First-principles data

formula & space group & method & remark & formation energy from the elements [eV per atom] \\
\hline
CoTi2Si2 & C2/m & r²SCAN & - & -0.76 \\
tetragonal Ti4AgAl5 & P4/mmm & HSE & doubtful: it includes the strain energy of another functional's geometry & -0.40 \\
tetragonal VMnPt4Al2 & P4mm & r²SCAN & doubtful: it includes the strain energy of another functional's geometry & -0.85 \\
monoclinic NiAg2Cu2Al5 & Cm & LDA & doubtful: it includes the strain energy of another functional's geometry & -0.25 \\
tetragonal ScRu2P2 & I4/mmm & PET-MAD-S 1.6 (machine-learned potential) & - & -1.07 \\
orthorhombic Cr6FePt5 & Immm & r²SCAN & doubtful: it includes the strain energy of another functional's geometry & -0.15 \\
tetragonal TaCoPt2Al4 & P4/mmm & MS-PBEl & doubtful: it includes the strain energy of another functional's geometry & -0.61 \\
orthorhombic Cu2ZnTiS4 & Pmn21 & PET-OMat-S+D3(BJ) (machine-learned potential) & - & -0.78 \\
monoclinic Li2HgSiSSe3 & Cm & HSE & - & -0.86 \\
hexagonal Fe2Mn7 & P-62m & r²SCAN & - & 0.57 \\
monoclinic W2N3I3 & Pm & r2SCAN-L & doubtful: it includes the strain energy of another functional's geometry & -0.16 \\
tetragonal Cr3HfCN3 & P4/mmm & rVV10 & - & -0.53 \\